crystal, system, functional, remark, result
pair of neutral Li and O atoms in vacuum, "lowest electronic state found, spin-unrestricted", scalar-relativistic r2SCAN, -, difference between the numbers of majority- and minority-spin electrons at 0.6 Å 1; difference between the numbers of majority- and minority-spin electrons at 0.7 Å 1; difference between the numbers of majority- and minority-spin electrons at 0.8 Å 1; difference between the numbers of majority- and minority-spin electrons at 0.9 Å 1; difference between the numbers of majority- and minority-spin electrons at 1 Å 1; difference between the numbers of majority- and minority-spin electrons at 1.1 Å 1
"amorphous SiO2 with a methylated surface, used as a model of SiOCH, having 2.8 Si-CH3 and 1.4 OH per square nanometer", "reaction O-H* + Ru(EtCp)2 → O-Ru(EtCp)* + EtCpH (Ru(EtCp)2 = bis(ethylcyclopentadienyl)ruthenium) at a full inhibitor layer of (dimethylamino)dimethyl(3,3,3-trifluoropropyl)silane (bound by SiMe2(C2H4CF3)(NMe2) + H* → SiC5H10F3* + C2H7N; 0.7 per nm²), 1.45 nm² cell, gas at 10 Pa", transition-state theory on optB88-vdW//r2SCAN+rVV10, not checked against measurements; an unconfirmed saddle; includes a rearrangement of the surface; one patch of a glass that a learned potential made; the slab may have a lower form; with estimated vibrations, "log10 of net reaction events per site per second at 150 °C, disregarding competing reactions -20.8; log10 of net reaction events per site per second at 250 °C, disregarding competing reactions -16.0; log10 of net reaction events per site per second at 350 °C, disregarding competing reactions -13.1"
"TiCl4 adsorbed on the hydroxylated (10-10) surface of wurtzite ZnO carrying 3.0 terminal OH, 3.0 bridging OH and 3.0 H2O per nm²", "coverage 0.75 per nm², intact", r2SCAN+rVV10, "partly dissociated, with a bond stretched by over 18%; a bond of the surface opens", shortest adsorbate–surface Cl–Zn distance 2.30 Å; shortest adsorbate–surface Ti–O distance 1.69 Å; shortest donor-H-to-acceptor distance in O-H···Cl hydrogen bonds from the surface 2.27 Å; largest adsorption-induced change in Ti-Cl bond length 0.420 Å
low-density a-InGaZnO4 (ρ = 5.24 g/cm³), "Zn atom (bonded to 5 O; to 4 O without the defect; 3.48 Å from the defect) at an O vacancy (charge +2; the missing O was bonded to 1 Ga and 2 Zn; nearest metals Zn at 2.1 Å, Zn at 3.1 Å, Zn at 3.3 Å, Zn at 3.4 Å and In at 3.4 Å)", LAK on r2SCAN geometries, such values missed their lab check; a learned potential made the glass; includes a lasting rearrangement of the glass, ⁶⁷Zn NMR quadrupolar coupling parameter C_Q -13.7 MHz